RhNi2Si6 (space group No. 71), interstitial H (H_i) / DFT (PBEsol) / H binding energy (one added atom) -1.28 eV / change in cell volume induced by one extra hydrogen atom 3.6 Å3 / H-induced change in net cell magnetic moment (one atom added) 0.00 μ_B
Mg3Ga6As8 (space group P-42m), interstitial H / DFT (r2SCAN) / H binding energy (one added atom) -1.29 eV / change in cell volume induced by one extra hydrogen atom 12.0 Å3 / H-induced change in net cell magnetic moment (one atom added) 0.00 μ_B
Pt3Y7 (space group No. 186), interstitial H (H_i) / DFT (r2SCAN) / H binding energy (one added atom) 0.99 eV / change in cell volume induced by one extra hydrogen atom 2.4 Å3 / H-induced change in net cell magnetic moment (one atom added) -1.45 μ_B
PtNi6Ge (space group No. 225), interstitial H (H_i) / DFT (r2SCAN) (remark: in a cell of 8 atoms) / H binding energy (one added atom) -0.08 eV / change in cell volume induced by one extra hydrogen atom 1.4 Å3
Zn2TaP3 (space group No. 36), interstitial H (H_i) / DFT (r2SCAN) / H binding energy (one added atom) -0.54 eV / change in cell volume induced by one extra hydrogen atom -0.6 Å3 / H-induced change in net cell magnetic moment (one atom added) 1 μ_B
Sn2Pd (space group No. 64), interstitial H (H_i) / DFT (r2SCAN) / H binding energy (one added atom) -0.83 eV / change in cell volume induced by one extra hydrogen atom 10.0 Å3 / H-induced change in net cell magnetic moment (one atom added) 0.00 μ_B
NiSc2Ge6 (space group No. 12), interstitial H (H_i) / BEEF-vdW (remark: in a cell of 18 atoms) / H binding energy (one added atom) -0.60 eV / change in cell volume induced by one extra hydrogen atom 2.3 Å3
MoVC2 (space group No. 194), interstitial H (H_i) / DFT (r2SCAN) / H binding energy (one added atom) -1.49 eV / change in cell volume induced by one extra hydrogen atom 3.0 Å3 / H-induced change in net cell magnetic moment (one atom added) 0.00 μ_B
Y6Nb3C8 (space group P-31m), interstitial H / DFT (r2SCAN) / H binding energy (one added atom) 1.41 eV / change in cell volume induced by one extra hydrogen atom -1.3 Å3 / H-induced change in net cell magnetic moment (one atom added) -0.90 μ_B
Zn15Cu2Zr2 (space group No. 166), interstitial H (H_i) / DFT (r2SCAN) / H binding energy (one added atom) -0.26 eV / change in cell volume induced by one extra hydrogen atom 1.7 Å3 / H-induced change in net cell magnetic moment (one atom added) 0.00 μ_B